DFT results

DFT (PBEsol) run on cubic AuBrNa2 (space group Fm-3m) (remark: doubtful) finished: total (electronic + ionic) dielectric constant = 14.9